We ran AM05 on Al3GaO6 (Cm) and found that its energy relative to the composition-weighted average of Ga2O3 and Al2O3 in their C2/m forms is 19.64 meV per atom.

When monoclinic AlGaO3 (C2/m, no. 12) is calculated with PBE (remark: doubtful: it includes the strain energy of another functional's geometry), the energy relative to the composition-weighted average of Ga2O3 and Al2O3 in their C2/m forms is -6.383 meV per atom.